Simulation summary

Within HSE06, a regular Si-Si bond with added NH near the interface of nitrided SiO2 on Si(001) (distance from interface 1 into the Si: 1.2 Å) (remark: one site in one model; a lower structure may be missing; not checked against measurements) is found to have a passivation reaction energy (negative if exothermic) exchanging atoms with N2 molecules and H2 molecules (Fermi level at mid-gap of Si) of -1.46 eV and a passivation reaction energy (negative if exothermic) from NH3, releasing H2 (Fermi level at mid-gap of Si) of -0.35 eV.